Simulation summary

Compound & Symmetry & Case & Method & Remark & Result \\
\hline
α-Al2O3 & R-3c & C on Al's site next to Ge on Al's site, charge 0, atom: Ge with 6 O at 1.86 to 1.94 Å, part of the defect & PBEsol ΔSCF on r2SCAN geometries & such values missed their lab check & Ge 2p binding energy minus that of germanium substituting for aluminum in charge state +1 -1.00 eV \\
Ru diffusion along the Σ5 (310)[001] symmetric tilt grain boundary in bcc Mo & - & - & RPBE & the same calculation in r2SCAN missed its lab check & migration energy of the Ru interstitial or interstitialcy along [001] 0.80 eV; migration energy of the Ru interstitial or interstitialcy along [1-30] 0.80 eV \\
alpha-quartz SiO2 & P3221 & C on Si's site next to a vacancy of O, net spin 0 μB at charge 0 and 1 μB at charge -1, in a metastable form at charge 0 & DD-r2SCAN & it has rearranged away from the named sites; such values missed their lab check & FWHM at 0 K of the luminescence from electron capture by a centre of charge 0 0.71 eV; emission FWHM at 0 K for hole capture in charge state -1 0.71 eV \\
otherwise clean GaAs(001)-c(4×4)α & - & reaction C(CH3)3* → H* + CH2C(CH3)2(g) (β-hydride elimination; the group's β H atom goes to a surface Ga atom that is two bonds from its site) at the two atoms of one dimer (Ga-C(CH3)3 and bare As), the dimer is the middle one of its block, 1.28 nm² cell & HSE06-D3(BJ)//r2SCAN+rVV10 & not checked against measurements & ΔE‡_rev (adsorbed products) 1.27 eV \\
beta-silicon nitride & - & pair made of H in an interstitial position and a substitutional Ti impurity at the Si site, total spin moment of 1 μB in the -2 charge state and 0 μB in the -3 charge state, with a metastable structure in the -2 charge state & HISS & a lower electronic state was found; the pair isn't bound at some charges; such values missed their lab check & Franck–Condon energy EFC in final charge state -2, from the ground-state geometry of initial charge state -3 1.43 eV; Huang–Rhys factor for lattice relaxation after the charge-state change -3 → -2, evaluated in charge state -2 27; effective vibrational energy ħΩ of the charge -2 state along the -2/-3 configuration coordinate 48 meV; Franck–Condon energy EFC in final charge state -3, from the ground-state geometry of initial charge state -2 1.24 eV; Huang–Rhys factor for lattice relaxation after the charge-state change -2 → -3, evaluated in charge state -3 22; effective vibrational energy ħΩ of the charge -3 state along the -2/-3 configuration coordinate 50 meV \\
4H-SiC(0001), with one OH on each top Si atom & - & band of the O-H stretch of hydrogen-bonded OH bonded to Si (the highest in wavenumber of 3 such; one mode per cell) at the reacting site after the step O-H* + Hf(NMe2)4 → O-Hf(NMe2)3* + HNMe2, 1.0 nm² cell & r2SCAN+rVV10 & an idealized termination; the product may have lower forms & harmonic vibrational frequency 3644 cm⁻¹; harmonic frequency of the deuterated isotopologue (D replacing H) 2652 cm⁻¹ \\
gold (Au) & Fm-3m & Y substituting for Au at the (111) coherent twin boundary, relative to the bulk site & PBEsol on rescaled r2SCAN geometries (VASP) & not checked against measurements & relative energy of the site with local hexagonal stacking at a distance of 0.0 Å from the middle of the fault 0.000 eV; relative energy of the site with local cubic stacking at a distance of 2.4 Å from the middle of the fault -0.026 eV \\
amorphous In-Zn oxide (In:Zn = 2:1) & - & O atom (bonded to 4 In at 2.09 to 2.28 Å), defect-free, quenched sample 6 & r2SCAN with semicore states & such values missed their lab check; a learned potential made the glass & nuclear quadrupole coupling constant C_Q of ¹⁷O -2.38 MHz \\